Computed values

Task: estimate the rev-vdW-DF2 result for pyridine/Re(0001), clean surface (0.95 intact molecules per nm²).
Answer: shortest N-Re bond length between adsorbate and surface 2.13 angstrom